1. dangling bond on a Ga atom bonded to three N, with F added, near the interface of SiO2 on GaN(1-100), 0.7 Å from interface 2 on the GaN side: DFT-r2SCAN (remark: one site in one model; the site was built around H, so may be tight; a lower structure may be missing; not checked against measurements) reaction energy ΔE of passivation by atom exchange with F2 molecules, for a Fermi level in the middle of the GaN band gap (ΔE < 0 if exothermic) -3.41 eV, passivation energy ΔE_pass with HF as precursor and 1/2 H2 as by-product (negative = exothermic), EF at midgap of GaN -0.59 eV
2. the reaction CHCO* → CH* + CO* on Al/Ru-terminated RuAl(110): harmonic transition-state theory on optB88-vdW//rev-vdW-DF2 (remark: the same calculation in rev-vdW-DF2 missed its lab check on barriers) log10 of the rate constant of the forward reaction in s⁻¹ at 200 °C 9.5, log10 of the rate constant of the forward reaction in s⁻¹ at 300 °C 10.3, log10 of the rate constant of the forward reaction in s⁻¹ at 400 °C 10.8, lg(k_rev/s⁻¹) at 300 °C, site-normalised, unit coverages -2.2
3. gaseous AlMe3(PMe3), name: trimethyl(trimethylphosphine)aluminium: binary-encounter-Bethe (BEB) theory on G0W0 levels//ωB97X-D3(BJ) (remark: not checked against measurements) position of the maximum in the electron ionisation cross-section 66 eV
4. cubic diamond (carbon), germanium–vacancy pair (Ge_C–Va_C), +1 charge state, S = 1/2, approximate C2h symmetry: PBEsol on HSE06 geometries total spin population on the C atoms 0.99 electrons, total spin population on the Ge atoms 0.01 electrons
5. fluorinated m-HfO2(-111) with 18.3 F/nm², reaction Hf(tfac)3* + F* + Htfac(g) → Hf(tfac)4* + HF(g) (tfac = trifluoroacetylacetonate) at a top Hf atom (originally bonded to 6 F; already out on the surface, 6.3 Å from its lattice site), rebuilt surface geometry, in-plane cell area 1.31 nm²: r²SCAN+rVV10 (remark: not checked against measurements; a state may be metastable; crowded by its periodic images; includes a rearrangement of the surface; the surface has many rebuilt forms, and lower ones may exist; the surface is metastable, as it has a lower form) ligand uptake energy (negative = exothermic) -0.01 eV
6. monoclinic gallium oxide, lithium-nitrogen pair (Li_Ga–N_O), charge +1, spin 1, on the Ga site with 4 O at a mean 1.84 Å and the O site with 3 Ga at a mean 1.91 Å, about C1 symmetry, nucleus: N with 1 O at 1.27 Å, 1 Ga at 2.20 Å and 1 Li at 2.36 Å, part of the defect and with the most spin: DFT-HSE06 ¹⁴N Fermi contact hyperfine constant 30.1 MHz, dipolar hyperfine coupling T of ¹⁴N (A∥ = A_iso + 2T) -20.0 MHz, ¹⁴N NQCC 2.03 MHz, asymmetry of the EFG tensor 0.77, spin density integrated over the atom's Voronoi cell 1.397 electrons, local s-channel spin population (PAW-sphere projection) 0.038 electrons
7. Zn-alloyed BaZrO3 perovskite with 1 Zn on the Ba sublattice per 8 formula units, relaxed to zero stress, space group P1, pseudocubic lattice a ≤ b ≤ c: r²SCAN+rVV10 (remark: this method missed its lab check; the cell is polar, so this may be a frozen ferroelectric's response) soft-mode frequency ωs in the a direction 214 cm⁻¹, b-axis soft-mode frequency 202 cm⁻¹, soft TO mode frequency for E ∥ c 211 cm⁻¹, soft-mode fraction of the ionic dielectric tensor component ε_ion,aa 0.09, b-axis soft-mode contribution normalized to the b-axis ionic dielectric constant 0.16, fraction of the c-axis ionic permittivity due to the soft mode 0.22
8. cubic boron arsenide, substitutional manganese impurity at the boron site (Mn_B), most stable geometry for each charge state: DFT-r2SCAN (remark: not checked against measurements) lowest eigenvalue of the elastic dipole tensor in charge state +1, with the Fermi level at the VBM (positive for lattice expansion) 9.9 eV, second-largest principal value of the elastic dipole tensor Pij at q = +1 with the Fermi level at the valence band edge (positive sign for expansion) 10.5 eV, highest principal component of the elastic dipole tensor, P_max (charge state +1, Fermi level at the valence band maximum, positive for expansion of the host) 20.3 eV
9. wurtzite AlN (P63mc), Ca on Al's site next to Si on Al's site, charge +1, spin 1/2, about C1 symmetry, nucleus: N with 3 Al at 1.90 to 1.94 Å and 1 Ca at 2.22 Å, with the most spin: DD-PBE0 on HSE06 geometries ¹⁴N Fermi contact hyperfine constant 23.2 MHz, dipolar hyperfine coupling T of ¹⁴N (A∥ = A_iso + 2T) 35.7 MHz, ¹⁴N NQCC 5.10 MHz, spin density integrated over the atom's Voronoi cell 0.750 electrons
10. Si0.5Ge0.5(100)-2×1 with one H saturating the dangling bond of each dimer atom, etch step (*Ge)2(*SiH)Ge• + CF3I(g) → (*Ge)2(*SiH)GeI + CF3(g) (the dangling bond taking I from CF3I), 1.22 nm² supercell: r²SCAN+rVV10 (remark: one random arrangement of the alloy) ZPE correction to the reactant adsorption energy 0.01 eV, zero-point correction ΔE_ZPE to the energy of reaction from isolated reactants to isolated products -0.03 eV
11. bixbyite In2O3 (Ia-3), Au on In's site, on the In site with 6 O neighbours at a mean 2.19 Å, net spin 1 μB at charge +1 and 0 μB at charge 0, in a metastable form at charge +1: DFT-HSE06 (remark: one charge is never the lowest (negative U)) donor level (+1/0) above Ev 1.11 eV, donor ionization energy (+1/0) 1.50 eV
12. alpha-quartz silica (P3_221, no. 154), fluorine-hafnium pair (F_O–Hf_Si), spin magnetic moments of 0 and 1 μB in charge states +1 and 0, respectively, metastable in charge state 0: HISS (remark: it has rearranged away from the named sites; one charge is never the lowest (negative U); one vibration describes it poorly; such values missed their lab check) SHR in charge state +1, from the geometry of charge state 0 84, effective vibrational quantum ħΩ at charge +1 along the generalized coordinate Q between charge states +1 and 0 21 meV, SHR in charge state 0, from the geometry of charge state +1 100, effective vibrational quantum ħΩ at charge 0 along the generalized coordinate Q between charge states +1 and 0 14 meV, emission FWHM at 0 K for hole capture in charge state 0 0.49 eV
13. AlSb (F-43m) with Si on 1.56% of the Sb sites (2.7×10²⁰ cm⁻³), periodic array of neutral dopants, at the undoped r2SCAN+rVV10 lattice, no spin-orbit coupling: TASK on r²SCAN geometries (remark: not checked against measurements) number of delocalised holes introduced per dopant 1
14. gaseous HfCl3(acac), name: (acetylacetonato)trichlorohafnium: G0W0@ωB97X-D3(BJ)//ωB97X-D3(BJ) (remark: not checked against measurements) ionisation energy of occupied level 19, counted from the highest, degenerate levels grouped 17.3 eV, ionisation energy of occupied level 20, counted from the highest, degenerate levels grouped 17.8 eV, ionisation energy of occupied level 21, counted from the highest, degenerate levels grouped 19.0 eV, ionisation energy of occupied level 22, counted from the highest, degenerate levels grouped 20.4 eV, ionisation energy of occupied level 23, counted from the highest, degenerate levels grouped 23.7 eV, ionisation energy of occupied level 24, counted from the highest, degenerate levels grouped 23.8 eV
15. zinc-blende silicon carbide, substitutional zinc impurity at the silicon site (Zn_Si), 3C polytype, charge +1, spin 3/2, about Td symmetry, nucleus: Si with 4 C at 1.88 to 1.89 Å, 4.64 Å from the atom with the most spin, mean of 12 alike: DD-PBE0 on HSE06 geometries (remark: the isotropic part lacks core polarization) ²⁹Si isotropic hf coupling (Axx + Ayy + Azz)/3 0.43 MHz, anisotropic ²⁹Si hyperfine constant b (A∥ = a + 2b) -0.39 MHz
16. zinc-blende cadmium telluride, substitutional technetium impurity at the cadmium site (Tc_Cd), total magnetization (μB): 4 for q = +1, 5 for q = 0: DD-r²SCAN (remark: the spin is unsure; from an extrapolated curve; such values missed their lab check) ΔE_rel at q = +1, initial geometry q = 0 0.22 eV, SHR in charge state +1, from the geometry of charge state 0 28
17. gaseous OH, name: hydroxyl radical: G0W0@ωB97X-D3(BJ)//ωB97X-D3(BJ) (remark: not checked against measurements) ionisation energy of occupied level 1, counted from the highest, degenerate levels grouped 13.0 eV, ionisation energy of occupied level 2, counted from the highest, degenerate levels grouped 13.9 eV, ionisation energy of occupied level 3, counted from the highest, degenerate levels grouped 15.9 eV, ionisation energy of occupied level 4, counted from the highest, degenerate levels grouped 16.8 eV, ionisation energy of occupied level 5, counted from the highest, degenerate levels grouped 17.7 eV, ionisation energy of occupied level 6, counted from the highest, degenerate levels grouped 31.1 eV
18. amorphous InGaZnO4 with a low mass density of 5.53 g cm⁻³, Zn atom (bonded to 4 O; 3.36 Å from the defect) at an O vacancy holding one H (charge -1; as H on metal; the missing O was bonded to 1 Ga and 2 Zn; nearest metals Zn at 1.2 Å, Zn at 1.8 Å, Ga at 1.9 Å, Zn at 3.3 Å and Ga at 3.8 Å): DFT-r2SCAN (remark: not checked against measurements; a learned potential made the glass; it may ionize in a larger cell; metals trap two of the electrons, and in HSE06 such forms are almost never as stable as charge +1; without the cell's charged background, about 0.2 eV higher per unit of positive charge; with the core hole its sign may differ) initial-state chemical shift of the Zn 1s binding energy from its mean in the defect-free film -0.02 eV, initial-state contribution to the Zn 1s binding energy shift, referenced to the same atom with no defect present -0.28 eV
19. H-decorated V_O near the interface between amorphous Al2O3 and monolayer MoS2, in the amorphous Al2O3, 1.5 Å away from interface 1: r²SCAN+rVV10 (remark: one site in one model; shallow levels aren't counted; the passivant doesn't stay bonded at the defect; includes a wider rearrangement of the stack; its depth differs with its charge) charge state of lowest formation energy for EF at the MoS2 monolayer VBM 3 e, net charge of the most stable defect state when the Fermi level is aligned with the CBM of the MoS2 monolayer 1 e
20. an O vacancy with added N near the interface of amorphous HfO2 on amorphous In3GaZn2O8, 0.1 Å into the amorphous HfO2 from interface 1: HISS (remark: one site in one model; shallow levels aren't counted; includes a wider rearrangement of the stack; a more oxidized form may be more stable) energetically favored charge state with the Fermi level at the top of the valence band of amorphous In3GaZn2O8 5 e
21. interstitial H in a non-crystalline In-Al-Zn mixed oxide (In:Al:Zn = 3:1:2 by moles of metal), mean over samples: HSE06 (relaxed in HSE06) (remark: a learned potential made the glass; not checked against measurements; the RPA puts such levels lower in energy; some of its traps are shallow in r2SCAN, and may ionise in a larger cell) CTL (+1/-1) depth from the CBM, most stable site at each charge -0.54 eV
22. second transition state in the aqueous cleavage of the Si-C bond of SiF3-CH=CH2 (a cluster model of a low-k film, as made or after a plasma) by HF, 3 further explicit waters, etchant at 1 mol/L, associative path; at this point: Si-C breaks and 2 H transfers: B3LYP-D4/C-PCM internuclear distance of the scissile Si–C bond to the leaving group 1.968 angstrom, magnitude of the imaginary frequency ν‡ 553 cm⁻¹
23. the aqueous oxidation of the Ge-Sn bond of GeH2(OH)-SnH3 (a cluster model of GeSn) by peracetic acid, 3 further explicit waters, etchant at 1 mol/L, one-step oxidation: LC-ωPBE-D3(BJ)/SMD//B3LYP-D4 (remark: this method missed its lab check) transition-state Gibbs free energy relative to separated reactants, Ge-O and Sn-O formation, Ge-Sn and O-O cleavage and H transfer at 25 °C 132.5 kJ mol⁻¹
24. reaction Ni(iPr-dad)2* → Ni(CH3CH(CH3)NCHCHNC(CH3)CH3)(iPr-dad)* + H* on Ni(111), iPr-dad: 1,4-diisopropyl-1,4-diazabutadiene: optB88-vdW//rev-vdW-DF2 (remark: this method puts whole depositions too far uphill; close to its periodic image, so may depend on the cell's size) reaction energy at infinite separation of the adsorbed species -0.72 eV
25. clean Al(111), surface Al atom (bonded to 9 Al, and to Al of the adsorbate; 0.1 Å below the adsorbate-free surface's top heavy atom; one of 2 alike) beside the adsorbed product of the step AlCl3 → AlCl2* + Cl*, coverage = 0.91/nm2: r²SCAN on r²SCAN+rVV10 geometries (remark: the product may have lower forms) Al Bader charge (ground state) 0.00 e, Bader atomic charge q(Al) in the core-hole final state, hole charge counted -1.71 e, initial-state Al 2p3/2 CLS range over like atoms (max − min) 0.07 eV
26. gaseous Fe(C11H18NS)(C5H5), from the P21/c crystal, 4 f.u. per primitive cell, disorder replaced by an ordered model: rev-vdW-DF2 dipole moment magnitude 1.78 D, mean bond length ⟨d(Fe–C)⟩ 2.032 angstrom
27. hydroxylated monoclinic HfO2(-111), with 2.3 terminal OH and 2.3 bridging OH per nm², band of the O-H stretch of OH bonded to two Hf (2 modes per cell) at the reacting site before the step O-H* + RuCp2 → O-Ru(C5H5)* + CpH, 1.3 nm² cell: DFT-PBEsol (remark: not checked against measurements) IR intensity per cell with the field normal to the surface 11 km/mol
28. Pt-doped Ru(10-11) (one substitutional dopant, site 0.3 Å below the surface): rev-vdW-DF2 signed vertical distance of Pt above the clean slab's top atoms -0.20 angstrom, distance of Pt from the ideal lattice position 0.10 angstrom, closest platinum–ruthenium contact distance 2.65 angstrom, Bader charge of the platinum atom -0.50 e, max. host atom displacement 0.04 angstrom
29. a-Al2O3/β-Ga2O3(-201), Ga atom (bonded to 5 O at 1.86 to 2.02 Å; 2.4 Å from the defect's centre; at the interface) at an O vacancy (charge +2; 0.8 Å into the β-Ga2O3 from the interface) in a stack: r²SCAN ΔSCF on HSE06 geometries (remark: atoms' shifts narrowly missed their lab check; one small model of the interface; the glass has partly ordered; includes a wider rearrangement of the stack) Ga 2p binding-energy shift (ΔEB) with respect to the average line in the β-Ga2O3 without the defect 1.09 eV
30. SiHCl3* → SiHCl2* + Cl* step on Si-terminated TaSi2(10-12) at a CH3O precoverage of 7.9 nm⁻², 1.53 nm² surface supercell: optB88-vdW//rev-vdW-DF2 (remark: the same calculation in rev-vdW-DF2 missed its lab check on clean surfaces' barriers; the layer has a lower arrangement that the search missed; the surface itself rearranges; counts from the reactant's rearranged layer; the top may be too high, as its layer is in a higher form than the reactant's; the search may have missed a lower arrangement of the layer; may include a further rebuilding of the surface; the barrier may be too low, as DFT didn't follow the whole path) apparent activation barrier, referenced to the gas-phase reactant 0.20 eV
31. Si dangling bond back-bonded to two O atoms and one Si atom near the SiO2/Si0.75Ge0.25(110) interface (Si0.75Ge0.25 strained to Si), 1.4 Å into the amorphous SiO2 from interface 1, total charge 0, reaction: Si-Cl + H2O → Si-OH + HCl: DFT-HSE06 (remark: one path at one site in one model; a higher saddle may be missing; not checked against measurements) forward activation energy 1.03 eV, activation energy for the reverse reaction, Ea,r 1.03 eV
32. amorphous In-Zn oxide (In:Zn = 1:2), In atom (bonded to 6 O; 3.93 Å from the defect) at an O vacancy holding one H (charge +1; as H on metal; the missing O was bonded to 2 In and 2 Zn; nearest metals Zn at 2.0 Å, In at 2.1 Å, Zn at 2.1 Å, In at 2.5 Å and Zn at 2.9 Å): DFT-r2SCAN (remark: not checked against measurements; a learned potential made the glass; without the cell's charged background, about 0.2 eV higher per unit of positive charge; with the core hole its sign may differ) initial-state chemical shift of the In 1s binding energy from its mean in the defect-free film -0.14 eV, initial-state contribution to the In 1s binding energy shift, referenced to the same atom with no defect present -0.01 eV